DFT results

- Hf5ZrCu10 (I4mm): SOGGA (remark: doubtful: it includes the strain energy of another functional's geometry) energy of mixing from Zr3Cu5 and Hf3Cu5 in the P4/mmm structure -1.475 meV/atom